crystal, space group, case, functional, remark, result
Rb2PtF6, P-3m1, -, RPBE, doubtful: it includes the strain energy of another functional's geometry, formation energy per atom -2.14 eV per atom
rock-salt LaAs, -, -, GGA-PBEsol, doubtful, average DOS within approximately ±0.2 eV of the Fermi level 0.117 states/eV per atom
CdMg4STe4, Imm2, -, GGA-PBE, -, formation energy per atom -0.85 eV per atom
BAlN2, P-6m2, -, GGA-PBE, -, calculated energy band gap 2.70 eV
Al3In3NSb5, "P3m1, #156", -, PET-MAD-S 1.6 (machine-learned potential), -, formation energy per atom 0.01 eV per atom
rock-salt ZnO, -, "+2% [110] uniaxial strain, lateral dimensions fixed", GGA-PBEsol, -, E(ε) − E(0) 3.101 meV per atom; uniaxial stress (tension positive) 5.387 GPa
Pb3STe2, "I4/mmm, #139", +0.8% (001) biaxial strain, GGA-PBE, -, calculated energy band gap 0.46 eV
Heusler TaRu2Al, Fm-3m, on the lattice of MoRu2Al, r²SCAN+rVV10, -, polycrystalline Poisson's ratio ν (Hill average) 0.270; polycrystalline longitudinal elastic wave velocity v_l 6.596 km/s; transverse wave speed c_T in a polycrystalline solid 3.700 km/s; θ_D^el 508.7 K
NiAs-type NiTe, P63/mmc, -1% biaxial strain in the (0001) plane, GGA-PBEsol, -, lowest Γ-point phonon frequency excluding acoustic modes (imaginary reported as negative) 112.4 cm⁻¹
Al2Se2ClBr, Pmm2, -1.2% biaxial strain in the (001) plane, PBEsol+D3(BJ), -, E(ε) − E(0) 3.106 meV per atom; avg. in-plane stress (+ = tension) -1.793 GPa
InSbS3, "C2/m, #12", -, PBE+D3(BJ), -, formation energy per atom -0.48 eV per atom
HgZnSeTe, "Pmm2, #25", +1% (100) biaxial strain, Stillinger-Weber (force field), -, lowest Γ-point phonon frequency excluding acoustic modes (imaginary reported as negative) 79.50 cm⁻¹